DFT results

r²SCAN+rVV10 gives the etch step (*Ge)GeCl3 + Cl(g) → *Ge• + GeCl4(g) (Cl• breaking the last Ge-Ge back bond; once the site has reacted with 2 HCl) on Ge(111) with a full layer of H, one on each top Ge atom (1.25 nm² cell) (remark: without the halogen atom's spin-orbit coupling) a zero-point contribution to the energy of the transition state above the separated reactants of 0.01 eV and a change in zero-point energy on adsorption, before reaction of 0.01 eV. r²SCAN+rVV10 gives the reaction S-S + H2O → S-OH + H-S of one molecule with one S-S bond in a-GeS2 (at one 2.06 Å bond picked for a low transition state, with the attacked S bonded to 1 S and 1 Ge, and the leaving S to 1 S and 1 Ge at an angle of 100° to the bond) (remark: a learned potential made the glass; other bonds change too; the highest of 2 saddles; rough, as the saddle's unstable mode wasn't resolved) a ZPE(TS) − ZPE(free gas) − ZPE(empty glass) of 0.04 eV. r²SCAN+rVV10 predicts that the reaction Si-C + HBr → Si-Br + H-C of one molecule with one Si-C bond in a-SiOCN containing 11 at.% H (Si40O40N18C10H14 cell) (at one 2.03 Å bond picked for a low transition state, with the attacked Si bonded to 1 O, 1 N and 2 C, and the leaving C to 4 Si at angles of 99°, 115° and 116° to the bond) (remark: the glass is a bond-switching model; the highest of 2 saddles) has a ZPE(TS) − ZPE(free gas) − ZPE(empty glass) of -0.02 eV. r²SCAN+rVV10 predicts that the reaction Zr-O + H2S → Zr-SH + H-O of one molecule with one Zr-O bond in amorphous ZrO2 (at one 2.18 Å bond picked as typical, with the attacked Zr bonded to 7 O, and the leaving O to 3 Zr at angles of 102° and 103° to the bond) (remark: a learned potential made the glass; other bonds change too; the attacked bond doesn't fully break; a higher saddle may lie on the way) has a ZPE(TS) − ZPE(free gas) − ZPE(empty glass) of 0.09 eV.